{"formula": "initially clean rutile SnO₂(110) with 1.6 O atoms per nm² each replaced by 2 Cl atoms", "case": "reaction O(surface) + 2 HCl(g) → 2 Cl(surface) + H2O(g), A = 1.29 nm² per surface cell", "xc": "rev-vdW-DF2//r2SCAN+rVV10", "remark": "not checked against measurements; sensitive to the slab's thickness", "mean reaction energy (from zero up to this coverage) [eV]": -2.01, "mean reaction energy (from 0.8 per nm² up to this coverage) [eV]": -2.03}
{"formula": "clean AlN(101̄0)", "case": "O atom (in O2; bonded to O, and to Al of the surface; one of 2 alike) of reacted H2O2 (split into O2 (on Al) and 2 × H (on N)), coverage 1.08 × 10¹⁴ cm⁻²", "xc": "PBEsol ΔSCF on r2SCAN+rVV10 geometries", "remark": "its lab check passed, but had no case like this; other products may be lower; less sure, as electrons probably drifted into a level that the hole pulls down", "core-level O 1s binding energy (from the vacuum level of the adsorbate-free surface, calibrated to one measured line) [eV]": 535.68}
{"formula": "a single F adatom on bare TiN(100)", "xc": "rev-vdW-DF2", "remark": "not checked against measurements", "adsorption energy from the free atom (negative if bound) [eV]": -5.517}
{"formula": "H diffusion along the Σ9 (114)[1-10] symmetric tilt grain boundary in bcc Mo", "xc": "r2SCAN", "remark": "this method missed its lab check", "segregation energy from its most stable site in bulk Mo (negative if bound) [eV]": -0.89}
{"formula": "loss of SiH₃ from gas-phase Si(SiH₃)₂⁺ to form Si(SiH₃)⁺", "xc": "ωB97M-V//ωB97X-D3(BJ)", "remark": "not checked against measurements", "dissociation energy at 0 K [eV]": 2.38}
{"formula": "rhombohedral Sb₂Te₃", "sg": "R3̄m, #166", "case": "interstitial Si atom (Siᵢ), Δμi = 0 for all elements, relative to the elemental phases", "xc": "HSE06", "remark": "an unsure finite-size correction; a lower state may be missing; not checked against measurements", "formation energy with Fermi level in mid gap [eV]": 1.54, "most stable charge with Fermi level in mid gap [e]": 2, "formation energy with Fermi level at valence band top (charge +2) [eV]": 1.11}
{"formula": "reaction of RhF₆ gas with 3 CH₃CH(CH₃)OH gas to form solid rhodium, 3 CH₃C(CH₃)O(g) and 6 HF(g)", "xc": "r2SCAN+rVV10//rev-vdW-DF2", "remark": "this method missed its lab check, putting depositions too far uphill", "electronic reaction energy [eV]": -4.73, "reaction free energy with each gas at 1 bar (200 °C) [eV]": -8.76, "reaction free energy with each gas at 1 bar (300 °C) [eV]": -9.52, "reaction free energy with each gas at 1 bar (400 °C) [eV]": -10.29}
{"formula": "BN", "sg": "F-43m", "case": "interstitial H, charge -1, atom: N with 4 B at 1.51 to 1.98 Å, 3.2 Å from the defect", "xc": "PBEsol ΔSCF on r2SCAN geometries", "remark": "such values missed their lab check", "core-level N 1s binding-energy shift (relative to the perfect crystal) [eV]": -2.05}
{"formula": "bare Co(0001)", "case": "surface Co atom (bonded to 9 Co, and to O of the adsorbate; 0.1 Å above the adsorbate-free surface's top heavy atom; one of 3 alike) beside reacted MoO2Cl2 (split into ClMoO2 (on Co) and Cl (on Co)), coverage 1.19 per nm²", "xc": "r2SCAN+rVV10", "remark": "other products may be lower", "shortest bond length Co-Co [Å]": 2.43, "longest bond length Co-Co [Å]": 2.50, "bond length Co-O (to the adsorbate) [Å]": 2.18}
{"formula": "vacuum-separated ZrO₂ (111) slab containing 5 cation layers and constructed from the monoclinic structure (space group P21/c)", "case": "relaxed in-plane lattice parameters, as-cut surface areas, clean surfaces", "xc": "r2SCAN+rVV10", "remark": "not checked against measurements", "spacing between cation layers 1 and 2 (counted from the surface, mean of both faces) [Å]": 2.859, "spacing between cation layers 2 and 3 (counted from the surface, mean of both faces) [Å]": 2.881}
{"formula": "gas-phase dissociative electron attachment e⁻ + SiCl2(NMe2) → SiCl2 + NMe2⁻", "xc": "PBE0-D3(BJ)//ωB97X-D3(BJ)", "remark": "not checked against measurements", "thermochemical threshold energy at 0 K [eV]": 1.92}
{"formula": "initially bare α-Al2O3(0001), after adsorbing 2.9 HCl per nm²", "case": "reaction HCl(g) → HCl(surface, split or whole), 1.37 nm² cell", "xc": "r2SCAN+rVV10", "remark": "not checked against measurements", "mean reaction energy (from zero up to this coverage) [eV]": -2.19, "mean reaction energy (from 0.7 per nm² up to this coverage) [eV]": -2.17}